Calculated properties

optB88-vdW//rev-vdW-DF2 run on *SiBr3 → *SiBr2 + *Br on Mo3Si(110) (Si-terminated) (remark: not checked against measurements) finished: reaction energy with each species adsorbed separately = 0.04 eV
optB88-vdW//r2SCAN+rVV10 run on bare Ru(0001), reaction HfCp(NMe2)3 → C11H22HfN3* + H* (by C-H scission; HfCp(NMe2)3 = (cyclopentadienyl)tris(dimethylamido)hafnium) at a full inhibitor layer of ethanol (bound by EtOH → C2H5O* + ½ H2; 5.7 per nm²), less one molecule per cell,, 1.57 nm² cell (remark: not checked against measurements; the inhibitors move aside, over an unknown barrier) finished: reaction energy with the products still adsorbed, referenced to the separated reactants = 0.06 eV
PBE0-D3(BJ) on r2SCAN+rVV10 geometries run on amorphous GeSe2, reaction Se-Se + HF → Se-F + H-Se of one molecule with one Se-Se bond, lowest found in a search over such bonds (remark: the same calculation in r2SCAN+rVV10 missed its lab check on reaction energies; a learned potential made the glass) finished: ΔEr with respect to the isolated gas molecule and the empty glass host (exothermic if < 0) = 0.93 eV
optB88-vdW//rev-vdW-DF2 run on the reaction MoF* + H* → Mo* + HF* on Mo(111) (remark: this method puts whole depositions too far uphill) finished: reaction energy with each species adsorbed separately = 1.87 eV
HSE06-D3(BJ)//r2SCAN+rVV10 run on amorphous SiO2 with 4.1×10¹⁴ OH/cm², reaction O-H* + Mo(PhEt)2 → O-Mo(PhEt)(PhEt·H)* (Mo(PhEt)2 = bis(ethylbenzene)molybdenum) at a full inhibitor layer of butylphosphonic acid (bound by BuPO3H2 + OH* → PC4H10O3* + H2O; 3.4 per nm²), less one molecule per cell,, 1.45 nm² cell (remark: not checked against measurements; a spectator ligand has slipped on or left its metal; one patch of a glass that a learned potential made; the slab has a lower form) finished: reaction energy with the products still adsorbed, referenced to the separated reactants = 0.31 eV
r2SCAN+rVV10//rev-vdW-DF2 run on decomposition of surface-bound BHCl to surface-bound BH and chlorine adatom on Ir(111) (remark: not checked against measurements) finished: reaction energy with each species adsorbed separately = -0.75 eV
RPBE//rev-vdW-DF2 run on *CH2CCH → *CHCCH + *H on RuAl(100) (Al-terminated) (remark: not checked against measurements) finished: reaction energy with each species adsorbed separately = 0.39 eV
r2SCAN+rVV10//rev-vdW-DF2 run on the reaction Co(tmeda)Cl2* + Al(CH3)2* → Co(tmeda)Cl* + Al(CH3)2Cl* on Al/Co-terminated CoAl(110), tmeda: tetramethylethylenediamine (remark: this method puts whole depositions too far uphill; the energy of spin polarization is rev-vdW-DF2's; the slab's lower magnetic state isn't used) finished: reaction energy with each species adsorbed separately = -0.88 eV
rev-vdW-DF2 run on transfer of one hydrogen atom from adsorbed MoO(NH2)Cl to the Mo/N-terminated β-Mo2N(001) surface to leave adsorbed MoO(NH)Cl (remark: this method puts whole depositions too far uphill) finished: reaction energy with each species adsorbed separately = 0.20 eV
optB88-vdW//rev-vdW-DF2 run on the reaction N(CH3)3* → CH3N(CH2)CH3* + H* on Al-terminated Al3Ta(110) (remark: not checked against measurements) finished: reaction energy with each species adsorbed separately = 0.28 eV
RPBE//r2SCAN+rVV10 run on Si(100)-(2×1):H with one H on each dimer atom, etch step (*O)2(*SiH)SiH + F2(g) → (*O)2SiHF + *SiHF (F2 breaking the Si-Si dimer bond; O inserted in two of its back bonds), 1.18 nm² cell (remark: not checked against measurements) finished: ΔE from the separated reactants to the product = -7.76 eV, product energy relative to the isolated reactants, at the most favourable site found = -7.82 eV
RPBE//rev-vdW-DF2 run on decomposition of surface-bound CH2CCH to surface-bound CHCCH and hydrogen adatom on Rh(211) (remark: not checked against measurements) finished: reaction energy with each species adsorbed separately = -0.13 eV